Computed values

According to rev-vdW-DF2, the reaction Ni(dmap)2* → Ni(CH3N(CH3)CH2C(CH3)O)(dmap)* + H* on Ni/Si-terminated NiSi(111) precovered with 2.6 Si per nm² (1.54 nm² cell, dmap: 1-dimethylamino-2-propoxide) (remark: this method missed its lab check on clean surfaces' barriers; the barrier may be too high, as the path starts above the reactants' lowest state) has a barrier height from the adsorbed reactant to the transition state of 1.03 eV and a transition-state energy referenced to the vapour-phase reactant of -0.81 eV. According to HSE06, Ru in an interstitial position (Ru_i) in monoclinic WO3 in P21/c, no. 14 (remark: a lower state may be missing; a less sure level; may be too shallow; less sure for a partly filled d or f shell; the host's gap is unsure; this method missed its lab check) has a transition level ε(2+/+) measured from the VBM of 3.02 eV and a transition level ε(2+/+) measured down from the CBM of 0.15 eV. At the rev-vdW-DF2 level, CH2CH2I adsorbed on CO-precovered Mo(110) with 10.7 CO per nm² (1.12 nm² of surface per periodic cell) shows a q_Bader(ads) of -0.10 e, an adsorption-induced work function shift Δφ of -0.51 eV and a maximum harmonic vibrational wavenumber of the adsorbate of 3092 cm⁻¹. According to r²SCAN+rVV10//rev-vdW-DF2, the surface reaction Hf(NH3)I4_ads → Hf(NH3)I3_ads + I_ads on HfN(100), Hf/N termination (remark: the same calculation in rev-vdW-DF2 missed its lab check) has a barrier height from the adsorbed reactant to the transition state of 0.47 eV. According to TASK, W on Hf's site near the interface of amorphous HfO2 on monolayer WSe2 (2.7 Å into the amorphous HfO2 from interface 1, at a site bonded to 7 O) (remark: one site in one model; shallow levels aren't counted) has a stable defect charge at EF = EV of 1L-WSe2 of 2 e and a net charge of the most stable defect state when the Fermi level is aligned with the CBM of the WSe2 monolayer of 0.00 e. At the PBEsol on HSE06 geometries level, a Zr–H defect pair (Zr_Y–H_i) in cubic Y2O3 (charge -1, spin 1/2, on the Y site with 6 O at a mean 2.28 Å, about C1 symmetry, nucleus: H with 4 Y at 2.28 to 2.35 Å and 5 O at 2.53 to 2.60 Å, part of the defect, 4.43 Å from the atom with the most spin) shows a ¹H isotropic hyperfine coupling constant of 0.14 MHz, a ¹H anisotropic hyperfine constant b (A∥ = a + 2b) of 0.48 MHz and a site spin magnetisation (Voronoi-cell integration) of 0.001 electrons. According to HSE06 on r²SCAN geometries, crystalline ZnSe (F-43m) containing 6.25 P_Se impurities per hundred Se sites (1.4×10²¹ cm⁻³) (without spin-orbit coupling, periodic arrangement of neutral dopant atoms, undoped bulk r2SCAN cell dimensions) (remark: not checked against measurements) has a v_doped/v_undoped (band velocity at the Fermi surface, supercell folding corrected) of 1.03, an unfolded spectral weight at the Fermi wave vector kF of 72 %, a P band character at EF of 16 % and a pre-doping band weight on the replaced atom at EF of 5.0 %. According to HSE06-D3(BJ)//r²SCAN+rVV10, the reaction O-AlBr2* + NH3 → O-AlBr(NH2)* + HBr (co-reactant's ligand exchange; following O-H* + AlBr3 → O-AlBr2* + HBr; the grafted Al is bonded to one O and one OH of the surface) on α-cristobalite SiO2(101) at a hydroxyl coverage of 4.9 nm⁻² (one OH per silanol Si) (calculated in a cell of 1.63 square nanometers) has a theoretical thin-slab band gap including surface states before the reaction of 6.64 eV, a pre-reaction HOMO level of the slab relative to E_vac of -8.39 eV and an energy of the slab's lowest unoccupied state relative to the vacuum level before reaction of -1.75 eV. At the rev-vdW-DF2 level, an ordered monolayer of the thiol C10H5F17S (R-SH → RS* + ½ H2, R = 1H,1H,2H,2H-perfluorodecyl) on bare Cu(110) (3.72 molecules per nm², 2 per cell) (remark: this kind of calculation missed its lab check; without the metal adatoms that real thiolates bind; such changes were mostly too negative; a thicker slab binds a little more weakly) shows a work function difference (coated minus uncoated) of 0.78 eV. According to HSE06 on r²SCAN geometries, a Ga atom (bonded to 4 O; 3.16 Å from the defect) at an O vacancy holding two H (charge 0; as two H on metals; the missing O was bonded to 1 In and 2 Ga; nearest metals Ga at 2.1 Å, In at 2.1 Å, Ga at 2.4 Å, Ga at 3.2 Å and In at 3.7 Å) in amorphous InGaZnO_x (In/Ga/Zn molar ratio 3/2/1) (remark: such values missed their lab check; a learned potential made the glass) has a NQCC C_Q for Ga-71 of 22.8 MHz. At the DD-RSH-CAM level, B on Sb's site in Al2SbAs in P-4m2 (an ordered alloy) (remark: not converged with the cell's size; may be too deep) shows a full width at half maximum of the emission band at 300 K for electron capture at charge -1 of 0.34 eV. According to HSE06-D3(BJ)//r²SCAN+rVV10, the ligand transfer F* + Al(CH3)3 → CH3* + AlF(CH3)2, which hands CH3 to a top Hf atom (originally bonded to 6 F) on HfOF2 in amorphous form (simulation cell with a 1.39 nm² cross-section parallel to the surface) (remark: r2SCAN+rVV10 missed its lab check on barriers; a higher saddle may lie on the way; a more strongly bound state lies off this path; one site of one small amorphous model; the barrier may be largely the molecule's release from another site) has an Ea,overall (largest rise from any state to a later one, incl. desorption) of 1.97 eV. At the r²SCAN+rVV10 level, a top La atom (originally bonded to 6 O) carrying 3 tfac (the surface has 3 H on its O atoms; tfac = trifluoroacetylacetonate) on bare (0001) surface of hexagonal La2O3 (simulation cell with a 1.20 nm² cross-section parallel to the surface) (remark: crowded by its periodic images) shows a Bader atomic charge of La of 2.15 e, a total Bader charge of the ligands of -2.62 e, an outward displacement of the La atom of 0.21 Å, a shortest bond length between the La atom and the surface of 2.27 Å and a number of remaining La–surface bonds of 4. According to GGA-PBEsol, an isolated Mn adatom at the B-type step (triangular microfacet) on Ir(111) (remark: the same calculation in r2SCAN+rVV10 missed its lab check on metal adatoms) has an energy change on adsorbing a free atom at the step's foot (negative if bound) of -5.016 eV. At the PBE0-D3(BJ)//ωB97X-D3(BJ) level, the product complex of the gas-phase protolysis RhCp(CO)2 + HBr → RhBr(CO)2 + CpH (singlet spin state) (remark: not checked against measurements) shows a ΔH_298 with respect to the isolated reactants of -38.2 kJ mol⁻¹. According to ωB97M-V//ωB97X-D3(BJ), the gas-phase abstraction pathway from GeH4 + CF3 to GeH3 + CHF3 (remark: this method missed its lab check on activation energies) has an enthalpy of the doublet transition state relative to the separated reactants at 298 K of 8.8 kJ mol⁻¹. At the r²SCAN level, a Si vacancy close to the SiO2/strained Si0.75Ge0.25(110) interface (in-plane lattice constant of Si) (in the Si0.75Ge0.25, 2.9 Å away from interface 1) (remark: one site in one model; includes a wider rearrangement of the stack; its rebonding leaves an atom further out short of a bond; the same calculation in HSE06 missed its lab check) shows a Fermi level position above the Si0.75Ge0.25 VBM where the stable charge state changes between 0 and -2 of 0.50 eV. At the ωB97M-V//ωB97X-D3(BJ) level, gaseous As(NEt2)2(OH) (name: bis(diethylamino)(hydroxy)arsine) (remark: not checked against measurements) shows a vertical ionisation energy (VIE) of 7.72 eV and an adiabatic ionization energy of 7.21 eV. According to ωB97M-V/SMD//B3LYP-D4, the aqueous cleavage of the Si-O bond of SiF-O at a corner of the prism Si6O9, on the edge between its two triangles, whose other corners bear H (a cluster model of SiO2) by F⁻ (3 further explicit waters, etchant at 1 mol/L, an alternative to the lowest path found, associative path) (remark: this method missed its lab check) has a Gibbs free energy barrier at 25 °C (largest rise from the reactants or any preceding minimum) of 58.0 kJ mol⁻¹. According to r²SCAN + one-dimensional multiphonon theory with HSE06 coupling, a F–vacancy defect pair (F_O–V_Ga) in beta-Ga2O3 in C2/m, no. 12 (Ga site with 4 O neighbours at a mean 1.84 Å and O site with 3 Ga neighbours at a mean 1.91 Å, magnetic moment 1 μ_B at q = -1 and 0 μ_B at q = -2, metastable configuration at q = -2) (remark: such values missed their lab check badly, and real capture can be far faster) has a direct multiphonon electron capture cross-section at 300 K, charge state -1 of 5.2e-18 cm². At the PBEsol on rescaled r²SCAN geometries level, a free-standing 0.98 nm diameter [2-1-10] nanowire of Pt2Al3 in P-3m1 (20 atoms per repeat, as Al12Pt8) (remark: partly reconstructed from the ideal cut) shows a Fermi-level DOS per atom of 0.461 states/(eV atom). According to r²SCAN+rVV10, the band of the symmetric C-H stretch of CH3 bonded to C (one mode per cell) at the reacting site after the step ZnEt2 → ZnEt* + Et* on O/Ru(0001) at θ = 1/4 ML, hcp hollow sites, (2×2) (cell covering 1.0 square nanometres) (remark: such values missed their lab check in r2SCAN+rVV10; the product may have lower forms) has a harmonic frequency of 2990 cm⁻¹, a ν_anh (Morse estimate) of 2859 cm⁻¹ and a harmonic band position after H → D exchange of 2148 cm⁻¹. At the HSE06 on r²SCAN geometries level, an O atom (bonded to 1 In and 2 Ga; 3.98 Å from the defect) at interstitial H (charge +1; as a hydroxyl; nearest metals Ga at 2.4 Å, In at 2.6 Å, Zn at 2.7 Å, Ga at 2.9 Å and Zn at 3.4 Å) in a-InGaZnO4 (low density, 5.24 g/cc) (remark: such values missed their lab check; a learned potential made the glass) shows a ¹⁷O quadrupole coupling constant (C_Q) of 4.26 MHz. According to HSE06, C on Si's site near the interface of nitrided SiO2 on the polar faces of 4H-SiC (1.1 Å into the 4H-SiC from interface 2, the C face, (000-1), of 4H-SiC against nitrided SiO2, at a site bonded to 2 C + 2 N) (remark: one site in one model; includes a wider rearrangement of the stack; this method missed its lab check) has a 0/-1 CTL referenced to the 4H-SiC VBM of 1.80 eV, a thermodynamic charge-transition level ε(0/-1) below the conduction-band minimum of 4H-SiC of 1.34 eV, a 0/-1 CTL referenced to the VBM of amorphous SiO2 of 4.08 eV and a thermodynamic transition level (0/-1), energy below the conduction band minimum of amorphous SiO2 of 3.39 eV. At the r²SCAN-D4/SMD//B3LYP-D4 level, the aqueous cleavage of the Si-H bond of SiH(NH2)2-H (a cluster model of hydrogen-rich nitride or polysilazane) by water (+3 explicit H2O, pure H2O, associative) (remark: this method missed its lab check; the change with temperature is unreliable; another path, with a much lower barrier, may be taken instead) shows a decadic logarithm of the Eyring–Polanyi rate per bond in s⁻¹ at 80 °C in neat water of 2.7 and a decadic logarithm of the Eyring–Polanyi rate per bond in s⁻¹ at 160 °C in neat water of 3.6. At the G0W0@ωB97X-D3(BJ)//ωB97X-D3(BJ) level, gaseous SiH2(NMe2) (name: (dimethylamido)dihydridosilicon) (remark: not checked against measurements) shows a binding energy of occupied level 7, counted from the highest, with levels of like energy grouped of 13.6 eV, a binding energy of occupied level 8, counted from the highest, with levels of like energy grouped of 14.3 eV, a binding energy of occupied level 9, counted from the highest, with levels of like energy grouped of 15.2 eV, a binding energy of occupied level 10, counted from the highest, with levels of like energy grouped of 15.7 eV, a binding energy of occupied level 11, counted from the highest, with levels of like energy grouped of 15.9 eV and a binding energy of occupied level 12, counted from the highest, with levels of like energy grouped of 17.7 eV. According to HSE06-D3(BJ)//r²SCAN+rVV10, a neutral Bi atom on Ge's site in H-covered Ge(001)-2×1 (cell cross-section 1.28 nm² parallel to the surface) (remark: r2SCAN+rVV10 missed its lab check) has an E(layer 3, between dimer rows) − E(layer 9) of -0.29 eV, a third-layer segregation energy under a dimer row, referenced to the ninth layer, negative if favourable of 0.03 eV, a ΔE(9→4) between dimer rows, negative when favorable of -0.20 eV, a segregation energy from the ninth to the fourth atomic layer (under a dimer row), negative if favourable of 0.10 eV, a segregation energy from layer 9 to layer 6, negative if favorable of -0.02 eV and a ΔE_seg(9→1), site H lost to the gas phase as ½ H2, negative = favourable of -1.71 eV. According to LDA on r²SCAN+rVV10 geometries, a shorted capacitor of polar (Pca21) Hf0.5Zr0.5O2 (111) between Pt(111) electrodes (6 cation planes thick, ordered alloy, fcc Pt strained to fit the film, abrupt single-domain model, polarization counted from cubic fluorite, with 1/2 O removed and 1/2 N added for each outermost cation at its top interface, polarized away from the top interface) (remark: the same calculation in HSE06 missed its lab check) has an n-type Schottky barrier with polarisation pointing away from the interface of 1.74 eV, an EC − EF at the interface that the polarisation points towards of 1.97 eV, a p-type Schottky barrier with polarisation pointing away from the interface of 2.24 eV and a hole SBH at the interface on the head side of the polarization vector of 2.01 eV. At the BEEF-vdW on rev-vdW-DF2 geometries level, an ordered monolayer of the alkene C14H28 (C-H* + R-CH=CH2 → C-CH2CH2R*, R = dodecyl) on diamond(111) surface whose top C atoms each carry one H (5.21 molecules/nm², 2 per cell) (remark: this kind of calculation missed its lab check; such changes were mostly too negative) shows a work function shift ΔΦ on coating (vacuum-level step, excluding band bending) of -0.43 eV. At the harmonic transition-state theory on RPBE//rev-vdW-DF2 level, *Pt(CH2CHCH2)2 → *Pt(CH2CHCH2)(CH2CHCH) + *H over Pt(111) shows a log10 of the forward rate coefficient in s⁻¹ at 200 °C of 4.5, a log10 of the forward rate coefficient in s⁻¹ at 300 °C of 6.1, a log10 of the forward rate coefficient in s⁻¹ at 400 °C of 7.2, a log₁₀(k_−1/s⁻¹), reverse step, per site with θ = 1 for each reacting adsorbate, T = 300 °C of 5.4 and a log10 of the reaction probability per incident gas molecule at 300 °C of -2.5. According to ωB97M-V/C-PCM//B3LYP-D4, the wet-etch step in which aqueous HF2⁻ and NH4⁺ together break the Si-Ge bond of the SiGe model SiH3-GeH3 (3 additional explicit water molecules, 1 M preassociated etchant, alternative associative pathway, not the lowest path found) (remark: this method missed its lab check; ωB97M-V's barriers for Ge and SiGe are far above those from measured etch rates) has a Gibbs free energy barrier at 25 °C (largest rise from the reactants or any preceding minimum) of 93.4 kJ mol⁻¹. According to r²SCAN, Ag in an interstitial position (Ag_i) in LiNbO3-type LiTaO3 (remark: a lower state may be missing; the spin is unsure) has a number of unpaired spins in charge state 0 of 1.